Calculated properties

Formula; Symmetry; Theory; Result
Cr₂BaH₄O; I4mm; r²SCAN; "maximum altermagnetic spin splitting 0.64 eV; avg. altermagnetic splitting ΔE_avg 0.211 eV; energy of the lowest non-altermagnetic order relative to the lowest altermagnetic order 0.9 meV per magnetic atom"
Ni₆SiSe₄; I4/mmm; r2SCAN+rVV10; "theoretical density 6.45 g cm⁻³; atomization energy per atom 4.42 eV/atom; DOS at EF 0.601 per eV per atom"